DFT results

NbVW2S4Se4 in P-6m2 / PBE (remark: doubtful: it includes the strain energy of another functional's geometry) / E_f: -0.75 eV atom⁻¹
GeSi2N4 in Cc, uniaxial strain ε = -1% along [001] / PBE+D3(BJ) (remark: doubtful) / directional harmonic mean hole mass ⟨1/mh*⟩⁻¹: 1.301 mₑ